DFT results

| crystal | symmetry | method | calculated minimum direct energy gap [eV] |
|---|---|---|---|
| As2Cs2O6RbSc | P-3m1, trigonal | HSE06 hybrid DFT | 4.34 |
| PRuSe | P2_1/c, monoclinic | HSE06 hybrid DFT | 2.18 |